Calculated properties

When the surface reaction CH2N_ads → HCN_ads + H_ads on single-crystal Ru(0001) is calculated with harmonic transition-state theory on RPBE//rev-vdW-DF2, the log₁₀ of the forward rate constant k_f (s⁻¹) at 200 °C is 4.3, the log₁₀ of the forward rate constant k_f (s⁻¹) at 300 °C is 5.9, the log₁₀ of the forward rate constant k_f (s⁻¹) at 400 °C is 7.0 and the log10(k_rev/s⁻¹) at 300 °C, per site at unit coverages is 6.3.

When the surface reaction BH2F_ads → BH2_ads + F_ads on single-crystal Mo(110) is calculated with harmonic transition-state theory on RPBE//rev-vdW-DF2, the log₁₀ of the forward rate constant k_f (s⁻¹) at 200 °C is 6.6, the log₁₀ of the forward rate constant k_f (s⁻¹) at 300 °C is 7.7, the log₁₀ of the forward rate constant k_f (s⁻¹) at 400 °C is 8.5, the log10(k_rev/s⁻¹) at 300 °C, per site at unit coverages is 5.2 and the log10 of the reaction probability per gas-surface collision at 300 °C is 0.0.